Computed values

Task: estimate the DFT-r2SCAN result for a regular Ga-O bond near the interface of amorphous Al2O3 on amorphous In3GaZn2O8 (0.4 Å into the amorphous Al2O3 from interface 1, total charge 0, reaction: Ga-O + NH3 → Ga-NH2 + H-O) (remark: one path at one site in one model; the products have a lower arrangement; not checked against measurements).
Answer: energy of the final state with respect to the neutral site plus free NH<sub>3</sub> 1.64 eV